DFT results

Compound & Symmetry & Case & Functional & Longest distance from Hg to its first shell of neighbours [Å] & Change in volume [%] \\
\hline
Pb2ZnHgTe4 & P2/m & at 3 GPa & r2SCAN & 3.014 & -5.412 \\